With r²SCAN shifted to the HSE06 gap, we obtain for rhombohedral Na2KSbF6 (R3) an ordinary refractive index at 589 nm of 1.55 and a real part of the refractive index for E ∥ c at 589 nm of 1.51. Calculations on rhombohedral V2TaScO6 (R3) with r²SCAN+U shifted to the HSE06 gap yield an ordinary refractive index at 589 nm of 2.61 and a real part of the refractive index for E ∥ c at 589 nm of 2.53. With r²SCAN+rVV10 shifted to the HSE06 gap, we obtain for orthorhombic HfLi2Cs2Se4 (C222) a refractive index at 589 nm for light polarized along a of 2.15, a refractive index n along [010] at λ = 589 nm of 2.14 and a real part of the refractive index for E ∥ c at 589 nm of 2.15. With r²SCAN shifted to the HSE06 gap, we obtain for rhombohedral Au3SbS3 (R3c) an ordinary refractive index at 589 nm of 3.61 and a real part of the refractive index for E ∥ c at 589 nm of 3.50.